DFT results

Q: What does GGA-PBEsol give for a (11-20)-oriented Sn2CGe surface in P3m1, #156 (5.9 Å film) (remark: doubtful)?
A: The near-Fermi-level density of states (DOS, window half-width ≈ 0.2 eV) is 0.277 states/eV per atom.

Q: What does PET-OMAD-S (machine-learned potential) give for a (10-11)-oriented Li6TeO6 surface in R-3, #148 (5.0 Å film)?
A: The surface energy per unit area is 0.56 J/m^2.

Task: estimate the SevenNet-0 (machine-learned potential) result for a (11-20)-oriented ScZnAlO4 surface in R3m, #160 (8.0 Å film).
Answer: surface energy per unit area 1.06 J/m^2

Task: estimate the rVV10 result for a (001)-oriented IrO2 surface in P42/mnm, #136 (8.0 Å film).
Answer: near-Fermi-level density of states (DOS, window half-width ≈ 0.2 eV) 0.887 states/eV per atom